Within PBEsol, zirconia (space group P4_2/nmc, #137) is found to have an energy difference ΔE with respect to the fluorite structure of -20.78 meV per atom.
anatase hafnium oxide was studied in SevenNet-0 (machine-learned potential), where its energy difference ΔE with respect to the fluorite structure equals -76.70 meV per atom.